## Al1 As1 In1 P1 in R3m, No. 160
DFT (r2SCAN) results
lattice constant a: 4.090 angstrom
unit-cell edge length c: 40.18 angstrom
ρ: 4.239 g/cm^3
mean nearest-neighbour (NN) spacing: 2.452 angstrom